Calculated properties

bilayer of GaSe-type GaInS2 (S-Ga-In-S from the bottom) in AbbA CbbC stacking, site order: bottom to top, uppercase = anion | rev-vdW-DF2 with spin-orbit coupling (remark: not checked against measurements) | valence band maximum relative to the vacuum above (at 0.21 of the way from Γ to K) -6.527 eV | share of the valence band maximum on layer 1 from the bottom 30 % | share of the valence band maximum on layer 2 from the bottom 70 % | conduction band minimum relative to the vacuum above (at Γ) -5.215 eV | share of the conduction band minimum on layer 1 from the bottom 75 % | share of the conduction band minimum on layer 2 from the bottom 25 %
bilayer of GaSe-type In2SSe (S-In-In-Se from the bottom) on InSe in AbbA BaaB stacking, anion positions in capital letters, lowest plane first, strained to remove the lattice mismatch | rev-vdW-DF2 with spin-orbit coupling (remark: not checked against measurements) | valence band maximum relative to the vacuum above (at 0.15 of the way from Γ to K) -5.813 eV | share of the valence band maximum on layer 1 from the bottom 58 % | share of the valence band maximum on layer 2 from the bottom 42 % | conduction band minimum relative to the vacuum above (at Γ) -4.818 eV | share of the conduction band minimum on layer 1 from the bottom 29 % | share of the conduction band minimum on layer 2 from the bottom 71 %
van der Waals heterostructure of monolayer GaSe on polar monolayer Al₂Se₃ (α-In₂Se₃ structure), cells: 1×1 on 1×1, polar layer: strained to match, dipole toward GaSe, fourfold side at the interface | rev-vdW-DF2 with spin-orbit coupling (remark: not checked against measurements) | valence band maximum relative to the vacuum above (at Γ) -4.972 eV | share of the valence band maximum on layer 1 from the bottom 100 % | share of the valence band maximum on layer 2 from the bottom 0.00 % | conduction band minimum relative to the vacuum above (at Γ) -4.115 eV | share of the conduction band minimum on layer 1 from the bottom 10 % | share of the conduction band minimum on layer 2 from the bottom 90 %
bilayer of α-In2Se3-type Ga2Te3 (fourfold side up) on α-In2Se3-type Ga2Te3 (fourfold side down) in AbBcA CaBbC stacking, site order: bottom to top, uppercase = anion | optB86b-vdW (remark: not checked against measurements; rough, as the gap is nearly or fully closed; a layer's own planes slip at some shifts, so it may keep its form only by symmetry) | valence band maximum relative to the vacuum above -4.460 eV | conduction band minimum relative to the vacuum above -4.610 eV
Janus MoSSe homobilayer with atomic sequence S-Mo-Se-Se-Mo-S and stacking sequence AbA BcB from bottom to top, compressive normal stress of 2 GPa across the layers, letters run bottom to top, capital letters denote anions | rev-vdW-DF2 (remark: not checked against measurements) | valence band maximum relative to the vacuum above -5.995 eV | conduction band minimum relative to the vacuum above -4.823 eV
bilayer of WSiGeN4 (N-Ge-N-W-N-Si-N from the bottom) on WSi2N4 in AbBcBbA CaAbAaC stacking, anion positions in capital letters, lowest plane first, strained to remove the lattice mismatch | DFT (LDA) (remark: not checked against measurements) | valence band maximum relative to the vacuum above -4.801 eV | conduction band minimum relative to the vacuum above -3.409 eV
bilayer of H-WSTe (S-W-Te from the bottom) on H-WSTe (Te-W-S from the bottom) in AbA BcB stacking, site order: bottom to top, uppercase = anion | rev-vdW-DF2 with spin-orbit coupling (remark: not checked against measurements) | valence band maximum relative to the vacuum above (at Γ) -3.823 eV | share of the valence band maximum on layer 1 from the bottom 47 % | share of the valence band maximum on layer 2 from the bottom 53 % | conduction band minimum relative to the vacuum above (at 0.56 of the way from Γ to K) -3.484 eV | share of the conduction band minimum on layer 1 from the bottom 71 % | share of the conduction band minimum on layer 2 from the bottom 29 %
GaS/CuBiP₂S₆ heterostructure (monolayer on polar monolayer), GaS(√3×√3)/polar layer(1×1), interlayer twist 30°, polar layer strained to commensurability, its Cu side at the interface, its dipole toward the interface | HSE06 on r²SCAN+rVV10 geometries (remark: not checked against measurements) | valence band maximum relative to the vacuum above (at 0.47 of the way from Γ to M in the supercell's folded zone) -6.346 eV | share of the valence band maximum on layer 1 from the bottom 91 % | share of the valence band maximum on layer 2 from the bottom 9 % | conduction band minimum relative to the vacuum above (at M in the supercell's folded zone) -3.589 eV | share of the conduction band minimum on layer 1 from the bottom 5 % | share of the conduction band minimum on layer 2 from the bottom 95 %
bilayer of H-MoSTe (S-Mo-Te from the bottom) in AbA BcB stacking, site order: bottom to top, uppercase = anion | r²SCAN+rVV10 (remark: not checked against measurements; rough, as the gap is nearly or fully closed) | valence band maximum relative to the vacuum above (at Γ) -3.453 eV | share of the valence band maximum on layer 1 from the bottom 98 % | share of the valence band maximum on layer 2 from the bottom 2 % | conduction band minimum relative to the vacuum above (at K) -3.446 eV | share of the conduction band minimum on layer 1 from the bottom 0.00 % | share of the conduction band minimum on layer 2 from the bottom 100 %
1L In₂Se₂Te (α-In₂Se₃ prototype, bottom→top Se-In-Se-In-Te), reversed form, fourfold metal above, in the cell of the polar form with fourfold metal below | PBEsol with spin-orbit coupling (remark: not checked against measurements) | valence band maximum relative to the vacuum above (at Γ) -4.859 eV | conduction band minimum relative to the vacuum above (at Γ) -3.662 eV
4-layer GaSe in the AbbA-BccB-AbbA-BaaB stacking order, site order: bottom to top, uppercase = anion | r²SCAN+rVV10 (remark: not checked against measurements) | valence band maximum relative to the vacuum above (at 0.07 of the way from Γ to K) -5.489 eV | share of the valence band maximum on layer 1 from the bottom 15 % | share of the valence band maximum on layer 2 from the bottom 37 % | share of the valence band maximum on layer 3 from the bottom 35 % | share of the valence band maximum on layer 4 from the bottom 13 % | conduction band minimum relative to the vacuum above (at Γ) -3.776 eV
AbC/AbC-stacked SnSSe over SnS₂ (Se, Sn and S planes from the bottom up), anion positions in capital letters, lowest plane first, strained to remove the lattice mismatch | optB86b-vdW (remark: not checked against measurements) | valence band maximum relative to the vacuum above -6.340 eV | conduction band minimum relative to the vacuum above -5.663 eV
AbC/AbC-stacked PtSSe over PtS₂ (Se, Pt and S planes from the bottom up), anion positions in capital letters, lowest plane first, strained to remove the lattice mismatch | optB86b-vdW (remark: not checked against measurements) | valence band maximum relative to the vacuum above -6.162 eV | conduction band minimum relative to the vacuum above -5.356 eV
parallel AbC AbC-stacked bilayer ZnCl₂ (CdI₂-type), site order: bottom to top, uppercase = anion | r²SCAN+rVV10 (remark: not checked against measurements) | valence band maximum relative to the vacuum above (at 0.19 of the way from Γ to M) -8.143 eV | share of the valence band maximum on layer 1 from the bottom 50 % | share of the valence band maximum on layer 2 from the bottom 50 % | conduction band minimum relative to the vacuum above (at Γ) -2.944 eV | share of the conduction band minimum on layer 1 from the bottom 50 % | share of the conduction band minimum on layer 2 from the bottom 50 %
6-layer stack of MoS₂ in AbA BcB AbA BcB CaC AbA stacking, site order: bottom to top, uppercase = anion | DFT (LDA) (remark: not checked against measurements) | valence band maximum relative to the vacuum above -5.534 eV | conduction band minimum relative to the vacuum above -4.800 eV
bilayer of SnSSe (S-Sn-Se from the bottom) in AbC BaC stacking, site order: bottom to top, uppercase = anion | rev-vdW-DF2 (remark: not checked against measurements) | valence band maximum relative to the vacuum above -6.018 eV | conduction band minimum relative to the vacuum above -5.317 eV
ML HfOF₂ (structure type: NbOI₂), relaxed from a polar initial structure | DFT (LDA) (remark: not checked against measurements; it has no polar well) | valence band maximum relative to the vacuum above -6.971 eV | conduction band minimum relative to the vacuum above -3.460 eV
AbC/AbC-stacked PtSSe over PtSe₂ (Se, Pt and S planes from the bottom up), anion positions in capital letters, lowest plane first, strained to remove the lattice mismatch | r²SCAN+rVV10 (remark: not checked against measurements) | valence band maximum relative to the vacuum above (at 0.24 of the way from Γ to K) -6.189 eV | share of the valence band maximum on layer 1 from the bottom 56 % | share of the valence band maximum on layer 2 from the bottom 44 % | conduction band minimum relative to the vacuum above (at 0.50 of the way from Γ to M) -5.228 eV | share of the conduction band minimum on layer 1 from the bottom 54 % | share of the conduction band minimum on layer 2 from the bottom 46 %
SnSSe/HfSe₂ heterobilayer (top/bottom) in AbC/BaC stacking, upper layer S-Sn-Se bottom to top, anion positions in capital letters, lowest plane first, strained to remove the lattice mismatch | DFT (LDA) (remark: not checked against measurements; rough, as the gap is nearly or fully closed) | valence band maximum relative to the vacuum above -5.472 eV | conduction band minimum relative to the vacuum above -5.347 eV
bilayer of GaSe-type Ga2SSe (S-Ga-Ga-Se from the bottom) on PtSe2 in AbC AbbA stacking, anion positions in capital letters, lowest plane first, strained to remove the lattice mismatch | HSE06 on r²SCAN+rVV10 geometries (remark: not checked against measurements) | valence band maximum relative to the vacuum above (at 0.20 of the way from Γ to M) -5.735 eV | share of the valence band maximum on layer 1 from the bottom 73 % | share of the valence band maximum on layer 2 from the bottom 27 % | conduction band minimum relative to the vacuum above (at 0.48 of the way from Γ to M) -3.796 eV | share of the conduction band minimum on layer 1 from the bottom 96 % | share of the conduction band minimum on layer 2 from the bottom 4 %
van der Waals heterostructure of monolayer PtS₂ on polar monolayer Al₂Te₃ (α-In₂Se₃ structure), √3×√3 polar layer rotated 30° and strained to the 2×2 PtS₂ lattice, octahedrally coordinated side toward the overlayer, polarization away from it | rev-vdW-DF2 with spin-orbit coupling (remark: not checked against measurements) | valence band maximum relative to the vacuum above (at 0.40 of the way from Γ to K in the supercell's folded zone) -5.868 eV | share of the valence band maximum on layer 1 from the bottom 96 % | share of the valence band maximum on layer 2 from the bottom 4 % | conduction band minimum relative to the vacuum above (at 0.25 of the way from M to K in the supercell's folded zone) -5.107 eV | share of the conduction band minimum on layer 1 from the bottom 86 % | share of the conduction band minimum on layer 2 from the bottom 14 %
single-layer α-In₂Se₃-structured AlInTe₃ with atomic planes Te/Al/Te/In/Te from the bottom up, relaxation started from the polar configuration with the tetrahedral metal site below the octahedral one | DFT-r2SCAN (remark: not checked against measurements; another form is lower than the polar one) | valence band maximum relative to the vacuum above -5.672 eV | conduction band minimum relative to the vacuum above -4.741 eV
6-layer stack of BN in Ab Bc Ab Ca Ab Bc stacking, site order: bottom to top, uppercase = anion | r²SCAN+rVV10 (remark: not checked against measurements) | valence band maximum relative to the vacuum above (at 0.98 of the way from Γ to K) -5.900 eV | share of the valence band maximum on layer 1 from the bottom 0.00 % | share of the valence band maximum on layer 2 from the bottom 0.00 % | share of the valence band maximum on layer 3 from the bottom 3 % | share of the valence band maximum on layer 4 from the bottom 94 % | share of the valence band maximum on layer 5 from the bottom 3 %
parallel bilayer of H-WTe2 on PtS2 in AbC BcB stacking, anion positions in capital letters, lowest plane first, strained to remove the lattice mismatch | HSE06 on r²SCAN+rVV10 geometries (remark: not checked against measurements) | valence band maximum relative to the vacuum above (at K) -5.007 eV | share of the valence band maximum on layer 1 from the bottom 1 % | share of the valence band maximum on layer 2 from the bottom 99 % | conduction band minimum relative to the vacuum above (at 0.70 of the way from Γ to K) -4.163 eV | share of the conduction band minimum on layer 1 from the bottom 95 % | share of the conduction band minimum on layer 2 from the bottom 5 %